HSE06 gives a neutral In vacancy (site 2 of 4) in Mg2In9Sn (P4/mmm) (24-atom cell) a DOS near EF (about ±0.4 eV) of 0.394 states/eV per atom.
rVV10 predicts that the point defect Ag_Zr in ordered Zr0.5Ti0.5Se2 (No. 10) (1 in every 4 substituted) has a DOS near EF (about ±0.4 eV) of 0.365 states/eV per atom.